At the r2SCAN meta-GGA level, La5In4Ga [P4/mmm, #123] shows a number of electrons in occupied 5p states per In atom of 1.9, a DOS-weighted average of E − EF over occupied In 5p states of -1.44 eV, a number of electrons in occupied 4s states per Ga atom of 1.3, a DOS-weighted average of E − EF over occupied Ga 4s states of -5.95 eV, a number of electrons in occupied 4p states per Ga atom of 1.9 and a DOS-weighted average of E − EF over occupied Ga 4p states of -1.50 eV. According to r2SCAN meta-GGA, VFeSi [Amm2] has a number of electrons in occupied 3d states per V atom of 4.1, a DOS-weighted average of E − EF over occupied V 3d states of -2.22 eV, a number of electrons in occupied 3d states per Fe atom of 6.9, a DOS-weighted average of E − EF over occupied Fe 3d states of -2.71 eV, a number of electrons in occupied 3p states per Si atom of 3.1 and a DOS-weighted average of E − EF over occupied Si 3p states of -4.21 eV. According to r2SCAN+U, Pu2Cl3F [C2/m] has a number of electrons in occupied 2p states per F atom of 5.5 and a DOS-weighted average of E − EF over occupied F 2p states of -8.18 eV. At the r2SCAN meta-GGA level, Zr6CrAl2 [P-62m] shows a number of electrons in occupied 4d states per Zr atom of 3.0, a DOS-weighted average of E − EF over occupied Zr 4d states of -1.38 eV, a number of electrons in occupied 3d states per Cr atom of 5.0, a DOS-weighted average of E − EF over occupied Cr 3d states of -1.99 eV, a number of electrons in occupied 3p states per Al atom of 2.4 and a DOS-weighted average of E − EF over occupied Al 3p states of -1.91 eV. According to r2SCAN+rVV10, C14H16N2S4 [C2/c, #15] has a number of electrons in occupied 2p states per C atom of 2.9, a mean energy of the filled carbon 2p states measured from the valence band edge of -5.20 eV, a number of electrons in occupied 1s states per H atom of 0.7, a mean energy of the filled hydrogen 1s states measured from the valence band edge of -5.79 eV, a number of electrons in occupied 2p states per N atom of 3.6 and a mean energy of the filled nitrogen 2p states measured from the valence band edge of -3.30 eV. At the r2SCAN meta-GGA level, LaWON2 [P2_1/c, #14] shows a number of electrons in occupied 5d states per La atom of 1.2, a DOS-weighted average of E − EF over occupied La 5d states of -4.96 eV, a number of electrons in occupied 4f states per La atom of 0.3, a DOS-weighted average of E − EF over occupied La 4f states of -3.46 eV, a number of electrons in occupied 5d states per W atom of 3.6 and a DOS-weighted average of E − EF over occupied W 5d states of -5.05 eV. At the r2SCAN+U level, Bi2FeGaO6 [P21/c] shows a number of electrons in occupied 4s states per Ga atom of 0.5, a mean energy of the filled gallium 4s states measured from the valence band edge of -6.51 eV, a number of electrons in occupied 4p states per Ga atom of 0.7, a mean energy of the filled gallium 4p states measured from the valence band edge of -4.68 eV, a number of electrons in occupied 2p states per O atom of 5.0 and a mean energy of the filled oxygen 2p states measured from the valence band edge of -2.92 eV. At the r2SCAN meta-GGA level, WPd2Pt3 [Cmmm, #65] shows a number of electrons in occupied 5d states per W atom of 4.7, a DOS-weighted average of E − EF over occupied W 5d states of -3.82 eV, a number of electrons in occupied 4d states per Pd atom of 9.2, a DOS-weighted average of E − EF over occupied Pd 4d states of -3.29 eV, a number of electrons in occupied 5d states per Pt atom of 8.9 and a DOS-weighted average of E − EF over occupied Pt 5d states of -3.81 eV. At the r2SCAN+rVV10 level, C6H14N2O9 [C2/c, #15] shows a number of electrons in occupied 2p states per N atom of 3.9 and a mean energy of the filled nitrogen 2p states measured from the valence band edge of -6.75 eV. At the r2SCAN meta-GGA level, CaIr4B4 [P42/n] shows a number of electrons in occupied 5d states per Ir atom of 7.9, a DOS-weighted average of E − EF over occupied Ir 5d states of -4.04 eV, a number of electrons in occupied 2p states per B atom of 2.6 and a DOS-weighted average of E − EF over occupied B 2p states of -5.29 eV. According to r2SCAN meta-GGA, Nd2ZrSe5 [Pnma, #62] has a number of electrons in occupied 5d states per Nd atom of 1.9, a number of electrons in occupied 4d states per Zr atom of 2.6, a number of electrons in occupied 4p states per Se atom of 4.6 and a mean energy of the filled selenium 4p states measured from the valence band edge of -2.55 eV. According to r2SCAN meta-GGA, silicon dicarbodiimide (Si(CN2)2) [Pn-3m, #224] has a number of electrons in occupied 3p states per Si atom of 1.3, a mean energy of the filled silicon 3p states measured from the valence band edge of -7.65 eV, a number of electrons in occupied 2p states per C atom of 1.9, a mean energy of the filled carbon 2p states measured from the valence band edge of -4.79 eV, a number of electrons in occupied 2p states per N atom of 4.2 and a mean energy of the filled nitrogen 2p states measured from the valence band edge of -4.00 eV. At the r2SCAN meta-GGA level, YbPtIn4 [Cmcm] shows a number of electrons in occupied 5d states per Yb atom of 1.8, a DOS-weighted average of E − EF over occupied Yb 5d states of -3.34 eV, a number of electrons in occupied 4f states per Yb atom of 13.8, a DOS-weighted average of E − EF over occupied Yb 4f states of -0.33 eV, a number of electrons in occupied 5d states per Pt atom of 9.0 and a DOS-weighted average of E − EF over occupied Pt 5d states of -3.62 eV. According to r2SCAN+U, YVF7 [P2_1/c, #14] has a number of electrons in occupied 4d states per Y atom of 0.9, a mean energy of the filled yttrium 4d states measured from the valence band edge of -4.60 eV, a number of electrons in occupied 3d states per V atom of 2.7, a mean energy of the filled vanadium 3d states measured from the valence band edge of -4.17 eV, a number of electrons in occupied 2p states per F atom of 5.5 and a mean energy of the filled fluorine 2p states measured from the valence band edge of -3.95 eV. According to r2SCAN meta-GGA, Fe5Rh4Ir [P4/mmm, #123] has a number of electrons in occupied 3d states per Fe atom of 6.4, a DOS-weighted average of E − EF over occupied Fe 3d states of -4.05 eV, a number of electrons in occupied 4d states per Rh atom of 8.4, a DOS-weighted average of E − EF over occupied Rh 4d states of -3.36 eV, a number of electrons in occupied 5d states per Ir atom of 8.1 and a DOS-weighted average of E − EF over occupied Ir 5d states of -3.53 eV. At the r2SCAN+rVV10 level, platinum(II) bromide (PtBr2) [P2_1/c, #14] shows a number of electrons in occupied 5d states per Pt atom of 8.8, a mean energy of the filled platinum 5d states measured from the valence band edge of -1.98 eV, a number of electrons in occupied 4p states per Br atom of 5.2 and a mean energy of the filled bromine 4p states measured from the valence band edge of -3.38 eV. At the r2SCAN meta-GGA level, YMn12C6 [R-3m] shows a number of electrons in occupied 4d states per Y atom of 2.1, a DOS-weighted average of E − EF over occupied Y 4d states of -2.78 eV, a number of electrons in occupied 3d states per Mn atom of 5.7, a DOS-weighted average of E − EF over occupied Mn 3d states of -2.55 eV, a number of electrons in occupied 2p states per C atom of 3.5 and a DOS-weighted average of E − EF over occupied C 2p states of -5.06 eV. According to r2SCAN+rVV10, C9H3N3 [P2_1, #4] has a number of electrons in occupied 2p states per C atom of 2.7, a mean energy of the filled carbon 2p states measured from the valence band edge of -4.34 eV, a number of electrons in occupied 1s states per H atom of 0.7, a mean energy of the filled hydrogen 1s states measured from the valence band edge of -5.36 eV, a number of electrons in occupied 2p states per N atom of 3.5 and a mean energy of the filled nitrogen 2p states measured from the valence band edge of -2.18 eV. At the r2SCAN meta-GGA level, Sc2Ga2Al [P4/mbm, #127] shows a number of electrons in occupied 3p states per Al atom of 2.3 and a DOS-weighted average of E − EF over occupied Al 3p states of -3.06 eV. According to r2SCAN meta-GGA, Zn3InGa3 [P6_3/mmc, #194] has a number of electrons in occupied 3d states per Zn atom of 10, a DOS-weighted average of E − EF over occupied Zn 3d states of -7.83 eV, a number of electrons in occupied 5s states per In atom of 1.6, a DOS-weighted average of E − EF over occupied In 5s states of -5.35 eV, a number of electrons in occupied 5p states per In atom of 2.6 and a DOS-weighted average of E − EF over occupied In 5p states of -3.50 eV. According to r2SCAN+rVV10, TaVTe3 [C2/m] has a number of electrons in occupied 5d states per Ta atom of 4.2, a DOS-weighted average of E − EF over occupied Ta 5d states of -2.42 eV, a number of electrons in occupied 3d states per V atom of 3.9, a DOS-weighted average of E − EF over occupied V 3d states of -1.93 eV, a number of electrons in occupied 5s states per Te atom of 1.8 and a DOS-weighted average of E − EF over occupied Te 5s states of -11.67 eV. At the r2SCAN+rVV10 level, RhSeF [C2/m, #12] shows a number of electrons in occupied 4d states per Rh atom of 7.8, a mean energy of the filled rhodium 4d states measured from the valence band edge of -2.00 eV, a number of electrons in occupied 4p states per Se atom of 3.9, a mean energy of the filled selenium 4p states measured from the valence band edge of -3.58 eV, a number of electrons in occupied 2p states per F atom of 5.6 and a mean energy of the filled fluorine 2p states measured from the valence band edge of -5.23 eV. At the r2SCAN meta-GGA level, CuAsO3 [R-3, #148] shows a number of electrons in occupied 2p states per O atom of 4.8 and a DOS-weighted average of E − EF over occupied O 2p states of -5.75 eV. At the r2SCAN meta-GGA level, PtSiBi [C2/m, #12] shows a number of electrons in occupied 5d states per Pt atom of 9.0, a DOS-weighted average of E − EF over occupied Pt 5d states of -4.22 eV, a number of electrons in occupied 3p states per Si atom of 2.6, a DOS-weighted average of E − EF over occupied Si 3p states of -4.20 eV, a number of electrons in occupied 6s states per Bi atom of 1.9 and a DOS-weighted average of E − EF over occupied Bi 6s states of -10.96 eV. According to r2SCAN meta-GGA, HfPd5Au6 [Immm, #71] has a number of electrons in occupied 5d states per Hf atom of 2.8, a DOS-weighted average of E − EF over occupied Hf 5d states of -3.78 eV, a number of electrons in occupied 4d states per Pd atom of 9.4, a DOS-weighted average of E − EF over occupied Pd 4d states of -2.41 eV, a number of electrons in occupied 5d states per Au atom of 9.7 and a DOS-weighted average of E − EF over occupied Au 5d states of -4.59 eV. According to r2SCAN meta-GGA, PbV4Se8 [C2/m, #12] has a number of electrons in occupied 6s states per Pb atom of 1.9, a DOS-weighted average of E − EF over occupied Pb 6s states of -7.76 eV, a number of electrons in occupied 6p states per Pb atom of 1.5, a number of electrons in occupied 3d states per V atom of 3.7, a DOS-weighted average of E − EF over occupied V 3d states of -2.08 eV and a number of electrons in occupied 4p states per Se atom of 4.5. At the r2SCAN meta-GGA level, La2Au2Al [C2/m] shows a number of electrons in occupied 5d states per La atom of 2.2, a DOS-weighted average of E − EF over occupied La 5d states of -2.10 eV, a number of electrons in occupied 4f states per La atom of 0.2, a DOS-weighted average of E − EF over occupied La 4f states of -1.85 eV, a number of electrons in occupied 5d states per Au atom of 9.5 and a DOS-weighted average of E − EF over occupied Au 5d states of -5.10 eV. According to r2SCAN+rVV10, K3Pa3PuSe8 [R-3m] has a number of electrons in occupied 3p states per K atom of 6.0, a DOS-weighted average of E − EF over occupied K 3p states of -15.14 eV, a number of electrons in occupied 6d states per Pa atom of 2.4, a number of electrons in occupied 5f states per Pa atom of 1.8, a DOS-weighted average of E − EF over occupied Pa 5f states of -1.03 eV and a number of electrons in occupied 6d states per Pu atom of 1.9. At the r2SCAN meta-GGA level, KAl9O14 [P2_1/c, #14] shows a number of electrons in occupied 3p states per K atom of 5.9, a mean energy of the filled potassium 3p states measured from the valence band edge of -11.86 eV, a number of electrons in occupied 3p states per Al atom of 0.7, a mean energy of the filled aluminum 3p states measured from the valence band edge of -3.70 eV, a number of electrons in occupied 2p states per O atom of 5.2 and a mean energy of the filled oxygen 2p states measured from the valence band edge of -2.69 eV. According to r2SCAN+rVV10, PaSnI6 [C2/m] has a number of electrons in occupied 6d states per Pa atom of 2.4, a number of electrons in occupied 5f states per Pa atom of 1.8, a mean energy of the filled protactinium 5f states measured from the valence band edge of -0.86 eV, a number of electrons in occupied 5s states per Sn atom of 1.9, a mean energy of the filled tin 5s states measured from the valence band edge of -6.17 eV and a number of electrons in occupied 5p states per Sn atom of 1.6. At the r2SCAN meta-GGA level, InNb2S4 [Imm2, #44] shows a number of electrons in occupied 5s states per In atom of 1.7, a DOS-weighted average of E − EF over occupied In 5s states of -3.40 eV, a number of electrons in occupied 5p states per In atom of 1.1, a number of electrons in occupied 4d states per Nb atom of 4.1, a number of electrons in occupied 3p states per S atom of 4.4 and a DOS-weighted average of E − EF over occupied S 3p states of -3.48 eV. At the r2SCAN+rVV10 level, AgTeCl5 [Cc, #9] shows a number of electrons in occupied 4d states per Ag atom of 9.9, a mean energy of the filled silver 4d states measured from the valence band edge of -1.60 eV, a number of electrons in occupied 5s states per Te atom of 1.9, a mean energy of the filled tellurium 5s states measured from the valence band edge of -11.26 eV, a number of electrons in occupied 5p states per Te atom of 2.7 and a number of electrons in occupied 3p states per Cl atom of 5.4.